[HSE06] tetragonal Pu2SOF2 [P-4m2] (remark: doubtful): calculated band gap = 2.5 eV
[HISS+SOC] ZrS2I2 [C2/m], sheet, 1 layer: calculated band gap = 2.7 eV
[HSE06] monoclinic Sr2Ag2In [C2/c], (010) surface plane, t_film = 6.1 Å: calculated band gap = 0.0 eV
[HSE06+D3] In8SeS7 [R3m]: calculated band gap = 1.7 eV
[LDA] MgHfNiZn [F-43m], (110) surface, 4.4 Å film: calculated band gap = 0.0 eV
[r2SCAN] tetragonal Rh2NiZn3 [P4/mmm]: calculated band gap = 0.0 eV
[HSE06] PtFeO2, (11-20) film, about 8 Å thick (on the ordered crystal's own axes): calculated band gap = 0.0 eV
[r2SCAN+SOC] rhombohedral Sr2AuAl [R3m], (11-20) surface plane, t_film = 4.5 Å: calculated band gap = 0.0 eV
[GAM] tetragonal HfAg [P4/nmm], (001) surface plane, t_film = 6.5 Å: calculated band gap = 0.0 eV
[HSE12] stannite Cu2HgSiTe4 [I-42m], (100) surface plane, t_film = 9.1 Å: calculated band gap = 0.6 eV
[PBEsol] rhombohedral KPrS2 [R-3m], (11-20) surface plane, t_film = 4.1 Å (remark: doubtful: the gap is so narrow that the bands may be crossed or inverted): calculated band gap = 0.1 eV
[HSE06] tetragonal RuCo2PtAl4 [P4/mmm]: calculated band gap = 0.0 eV
[PBEsol] W4NbMoGe4Si8 [Amm2]: calculated band gap = 0.0 eV
[LDA] monoclinic NiAuSn3 [P2_1/c], (100) surface plane, t_film = 13.1 Å: calculated band gap = 0.0 eV
[PBEsol] tetragonal CaMgAg5 [I-4m2]: calculated band gap = 0.0 eV
[PBEsol] ZnTaNbN4 [Imma] (remark: doubtful: the gap is so narrow that the bands may be crossed or inverted): calculated band gap = 0.0 eV
[r2SCAN] RbNaCdO2, (001) film, around 7 Å in thickness, indices relative to the ordered structure's axes, outermost Rb exchanged for K: calculated band gap = 1.8 eV
[HISS] orthorhombic Ti6Cu4In5Pb [Amm2]: calculated band gap = 0.0 eV
[HISS] rhombohedral AgCuNiSn [R-3m]: calculated band gap = 0.0 eV
[HSE06] WIr3Co2, (110) film, about 8 Å thick (on the ordered crystal's own axes), with Ru for the outermost Co: calculated band gap = 0.0 eV
[HSE06] MoRu2Ni, (100) film, approximately 8 Å in thickness, {11-20}-oriented in the parent hexagonal frame, platinum in place of the outermost nickel: calculated band gap = 0.0 eV
[HISS+SOC] YbPb3 [Pm-3m], (111) surface, 8.3 Å film: calculated band gap = 0.0 eV; vs measured: bulk YbPb3 (L1_2, Pm-3m): band gap = 0 eV (a metal, no gap)
[optB86b-vdW] tetragonal Ag6InSb [I4/mmm]: calculated band gap = 0.0 eV
[HISS] trigonal TiNiAl2 [P3m1], (11-20) surface plane, t_film = 8.4 Å: calculated band gap = 0.0 eV
[r2SCAN] TaW5Mo [Fmm2]: calculated band gap = 0.0 eV
[PBEsol] orthorhombic CsRb2MgBr5 [Immm], (100) surface plane, t_film = 7.9 Å: calculated band gap = 3.0 eV
[r2SCAN] triclinic CuTa2O6 [P-1] (remark: not the ground state): calculated band gap = 1.2 eV; vs measured: CuTa2O6 (phase not stated): band gap = 2.4 eV
[vdW-DF3-opt2] orthorhombic SrAg2GaSn [Imm2], (010) surface plane, t_film = 9.0 Å: calculated band gap = 0.0 eV
[HSE06] triclinic NbTa4Mo [P-1]: calculated band gap = 0.0 eV
[HSE12s] rhombohedral V2CAs2 [R-3m], sheet, 1 ML: calculated band gap = 0.0 eV
[HSE06] monoclinic Ga5PAs2Sb2 [Cm], (010) surface plane, t_film = 4.1 Å: calculated band gap = 2.0 eV
[HSE06] orthorhombic LiSb3O4Cl2 [Amm2], (110) surface plane, t_film = 5.6 Å (remark: doubtful: the cell's symmetry or starting geometry may have kept it from a lower structure): calculated band gap = 3.1 eV